Task: estimate the r2SCAN+rVV10 result for GeAsSe glass (atomic ratio Ge:As:Se = 13:38:49) (remark: a learned potential made the glass; this method failed its lab check; its conductivities tend to be low).
Answer: κ at room temperature in the Allen-Feldman model 0.154 W/mK and thermal diffusivity (300 K) 0.113 mm²/s

Task: estimate the r²SCAN result for interstitial Br in amorphous HfO2 (mean over sites) (remark: the same calculation in HSE06 failed its lab check; a learned potential made the glass).
Answer: (0/1+) level relative to the valence band maximum 1.56 eV, (1−/0) level relative to the valence band maximum 0.78 eV and (1−/1+) level relative to the valence band maximum 1.17 eV